Simulation summary

[DFT-PBE] Ba2SrPbO (P4/mmm, tetragonal) (remark: doubtful: the cell and its end members may not have kept one structure): formation energy referenced to the Pm-3m phases of Ba3PbO and Sr3PbO = 17.39 meV per atom